Simulation summary

Q: What does vdW-DF-cx give for BaFeCoP2 (space group I-4m2)?
A: The density of states within about 0.4 eV of the Fermi level is 0.586 states/eV per atom.

Task: estimate the HISS result for a cobalt-for-platinum substitution (Co_Pt) in α-Pt2Si (1 out of 16) (remark: doubtful: the cell's symmetry or starting geometry may have kept it from a lower structure).
Answer: density of states within about 0.4 eV of the Fermi level 0.312 states/eV per atom

Q: What does r²SCAN give for Hf7ZrV6Fe6W4 (space group R3m)?
A: The density of states within about 0.4 eV of the Fermi level is 0.977 states/eV per atom, the spin polarisation near the Fermi level is 16.20 %, the largest spin moment on one atom is 2.389 μB and the energy of mixing from Zr4V3Fe3W2 and Hf4V3Fe3W2 in the R-3m structure is -0.471 meV/atom.

Task: estimate the PBEsol result for a manganese-for-chromium substitution (Mn_Cr) (site 2 of 3) in Cr3WMo2C6 (space group P3m1) (x_Mn = 16.7%).
Answer: density of states within about 0.4 eV of the Fermi level 0.336 states/eV per atom

Task: estimate the PBEsol result for Al substituting for Ni in NiCr2O4 (space group I41/amd) (1 in 4) (remark: doubtful).
Answer: density of states within about 0.4 eV of the Fermi level 0.419 states/eV per atom, spin polarisation near the Fermi level 93.36 %, net spin moment of the cell 19 μB and largest spin moment on one atom 2.466 μB

Task: estimate the r²SCAN result for MoPt9Cu2 (space group P4/mmm).
Answer: density of states within about 0.4 eV of the Fermi level 0.922 states/eV per atom

Task: estimate the TPSS result for a neutral sulfur vacancy (V_S) (site 5 of 10) in Hf3ZrTaS10 (space group P3m1) (cell size N_atoms = 45).
Answer: density of states within about 0.4 eV of the Fermi level 0.344 states/eV per atom

Q: What does LDA give for a tin-for-magnesium substitution (Sn_Mg) in BaMg2Ge2 (space group I4/mmm) (1 out of 10)?
A: The density of states within about 0.4 eV of the Fermi level is 0.406 states/eV per atom.

Task: estimate the PBEsol result for an arsenic-for-tin substitution (As_Sn) in Ag2Sn (space group C2/m) (1 out of 12).
Answer: density of states within about 0.4 eV of the Fermi level 0.322 states/eV per atom

Q: What does HSE06+D3(BJ) give for NbMo3Se7Te (space group P1)?
A: The density of states within about 0.4 eV of the Fermi level is 0.276 states/eV per atom.

Q: What does AM05 give for Ti3TaC (space group C2/m)?
A: The density of states within about 0.4 eV of the Fermi level is 0.975 states/eV per atom.

Q: What does PBEsol give for a palladium-for-gold substitution (Pd_Au) (6-fold site) in Ni2AuIn2 (space group P3m1) (1 out of 6)?
A: The density of states within about 0.4 eV of the Fermi level is 0.590 states/eV per atom.

Q: What does GAM give for TaRu2RhAl2 (space group P4mm)?
A: The density of states within about 0.4 eV of the Fermi level is 0.595 states/eV per atom.

Task: estimate the optB88-vdW result for TiPtSi (space group P63mc).
Answer: density of states within about 0.4 eV of the Fermi level 0.435 states/eV per atom

Q: What does r²SCAN give for Nb substituting for Sc in ScFe4Ga (space group F-43m) (1 in 4)?
A: The density of states within about 0.4 eV of the Fermi level is 0.765 states/eV per atom, the spin polarisation near the Fermi level is -28.33 % and the largest spin moment on one atom is 2.488 μB.

Task: estimate the r²SCAN result for neutral magnesium on the gallium site (Mg_Ga) in MgZrGa2 (space group P4/mmm) (cell size N_atoms = 32).
Answer: density of states within about 0.4 eV of the Fermi level 0.292 states/eV per atom